DFT results

rhombohedral TlIrS2 (R-3m, No. 166) | HSE06 hybrid DFT | complexity factor of the holes in HSE06 6.3 | hole mass in HSE06, in the lightest direction 0.49 mₑ | hole mass in HSE06, in the heaviest direction 0.78 mₑ | least vertical distance from the holes' band to the next, near its edge, in HSE06 1.01 eV | assured complexity factor of the holes in HSE06 6.3 | assured density-of-states mass of the holes in HSE06 1.92 mₑ
tetragonal Ag2MgSnS4 (I-4, No. 82) | HSE06 hybrid DFT | complexity factor of the holes in HSE06 1.1 | hole mass in HSE06, in the lightest direction 0.76 mₑ | hole mass in HSE06, in the heaviest direction 1.40 mₑ | least vertical distance from the holes' band to the next, near its edge, in HSE06 0.16 eV | assured complexity factor of the holes in HSE06 1.1 | assured density-of-states mass of the holes in HSE06 1.15 mₑ
CuAlTe2 (I-42d) | HSE06 hybrid DFT | complexity factor of the holes in HSE06 1.0 | hole mass in HSE06, in the lightest direction 0.44 mₑ | hole mass in HSE06, in the heaviest direction 0.56 mₑ | least vertical distance from the holes' band to the next, near its edge, in HSE06 0.02 eV | assured complexity factor of the holes in HSE06 1.0 | assured density-of-states mass of the holes in HSE06 0.50 mₑ
tetragonal CdBeSe2 (I-42d, No. 122) | HSE06 hybrid DFT | complexity factor of the holes in HSE06 0.9 | hole mass in HSE06, in the lightest direction 0.58 mₑ | hole mass in HSE06, in the heaviest direction 0.73 mₑ | least vertical distance from the holes' band to the next, near its edge, in HSE06 0.04 eV | assured complexity factor of the holes in HSE06 0.9 | assured density-of-states mass of the holes in HSE06 0.65 mₑ
tetragonal ZnBeS2 (I-42d, No. 122) | HSE06 hybrid DFT | complexity factor of the holes in HSE06 1.7 | hole mass in HSE06, in the lightest direction 0.79 mₑ | hole mass in HSE06, in the heaviest direction 0.85 mₑ | least vertical distance from the holes' band to the next, near its edge, in HSE06 0.01 eV | assured complexity factor of the holes in HSE06 1.7 | assured density-of-states mass of the holes in HSE06 1.16 mₑ
rhombohedral Tl3SbS3 (R3m, No. 160) | HSE06 hybrid DFT | complexity factor of the holes in HSE06 3.8 | hole mass in HSE06, in the lightest direction 0.57 mₑ | hole mass in HSE06, in the heaviest direction 0.63 mₑ | least vertical distance from the holes' band to the next, near its edge, in HSE06 0.18 eV | assured complexity factor of the holes in HSE06 3.8 | assured density-of-states mass of the holes in HSE06 1.44 mₑ
chalcopyrite Ga0.5Al0.5As (I-42d, No. 122) | HSE06 hybrid DFT | complexity factor of the holes in HSE06 2.0 | hole mass in HSE06, in the lightest direction 0.47 mₑ | hole mass in HSE06, in the heaviest direction 0.47 mₑ | least vertical distance from the holes' band to the next, near its edge, in HSE06 0.00 eV | assured complexity factor of the holes in HSE06 2.0 | assured density-of-states mass of the holes in HSE06 0.74 mₑ
rhombohedral Al2S3 (R-3c, No. 167) | HSE06 hybrid DFT | complexity factor of the holes in HSE06 5.4 | hole mass in HSE06, in the lightest direction 0.82 mₑ | hole mass in HSE06, in the heaviest direction 1.09 mₑ | least vertical distance from the holes' band to the next, near its edge, in HSE06 0.04 eV | assured complexity factor of the holes in HSE06 5.4 | assured density-of-states mass of the holes in HSE06 2.73 mₑ
NiAs-type MgSe (P6_3/mmc, No. 194) | HSE06 hybrid DFT | complexity factor of the holes in HSE06 0.9 | hole mass in HSE06, in the lightest direction 0.87 mₑ | hole mass in HSE06, in the heaviest direction 2.30 mₑ | least vertical distance from the holes' band to the next, near its edge, in HSE06 0.07 eV | assured complexity factor of the holes in HSE06 0.9 | assured density-of-states mass of the holes in HSE06 1.05 mₑ
tetragonal Th2N2Te (I4/mmm, No. 139) | HSE06 hybrid DFT | complexity factor of the holes in HSE06 1.2 | hole mass in HSE06, in the lightest direction 0.27 mₑ | hole mass in HSE06, in the heaviest direction 1.18 mₑ | least vertical distance from the holes' band to the next, near its edge, in HSE06 0.42 eV | assured complexity factor of the holes in HSE06 1.2 | assured density-of-states mass of the holes in HSE06 0.41 mₑ
tetragonal CuGa3P2Se2 (P-4m2, No. 115) | HSE06 hybrid DFT | complexity factor of the holes in HSE06 1.0 | hole mass in HSE06, in the lightest direction 0.61 mₑ | hole mass in HSE06, in the heaviest direction 0.91 mₑ | least vertical distance from the holes' band to the next, near its edge, in HSE06 0.06 eV | assured complexity factor of the holes in HSE06 1.0 | assured density-of-states mass of the holes in HSE06 0.68 mₑ
triclinic Cu3Ga3Si5P8S4 (P1, No. 1) | HSE06 hybrid DFT | complexity factor of the holes in HSE06 3.7 | hole mass in HSE06, in the lightest direction 0.54 mₑ | hole mass in HSE06, in the heaviest direction 4.12 mₑ | least vertical distance from the holes' band to the next, near its edge, in HSE06 0.02 eV | assured complexity factor of the holes in HSE06 3.1 | assured density-of-states mass of the holes in HSE06 1.80 mₑ
tetragonal CuBe2AlTe4 (I-4, No. 82) | HSE06 hybrid DFT | complexity factor of the holes in HSE06 1.8 | hole mass in HSE06, in the lightest direction 0.43 mₑ | hole mass in HSE06, in the heaviest direction 0.45 mₑ | least vertical distance from the holes' band to the next, near its edge, in HSE06 0.01 eV | assured complexity factor of the holes in HSE06 1.8 | assured density-of-states mass of the holes in HSE06 0.65 mₑ
monoclinic Ag2BeSiSe2S2 (C2, No. 5) | HSE06 hybrid DFT | complexity factor of the holes in HSE06 1.1 | hole mass in HSE06, in the lightest direction 0.72 mₑ | hole mass in HSE06, in the heaviest direction 1.22 mₑ | least vertical distance from the holes' band to the next, near its edge, in HSE06 0.12 eV | assured complexity factor of the holes in HSE06 1.1 | assured density-of-states mass of the holes in HSE06 1.04 mₑ
monoclinic Cu2CdSnSe2S2 (C2, No. 5) | HSE06 hybrid DFT | complexity factor of the holes in HSE06 1.3 | hole mass in HSE06, in the lightest direction 0.75 mₑ | hole mass in HSE06, in the heaviest direction 1.04 mₑ | least vertical distance from the holes' band to the next, near its edge, in HSE06 0.02 eV | assured complexity factor of the holes in HSE06 1.3 | assured density-of-states mass of the holes in HSE06 1.03 mₑ
cubic ordered Ga0.875Al0.125Sb (F-43m, No. 216) | HSE06 hybrid DFT | complexity factor of the holes in HSE06 1.9 | hole mass in HSE06, in the lightest direction 0.29 mₑ | hole mass in HSE06, in the heaviest direction 0.29 mₑ | least vertical distance from the holes' band to the next, near its edge, in HSE06 0.00 eV | assured complexity factor of the holes in HSE06 1.9 | assured density-of-states mass of the holes in HSE06 0.44 mₑ